First-principles data

At the DFT-PBEsol level, AlIn2GaO6 in R3 shows a heat of formation of -2.00 eV/atom.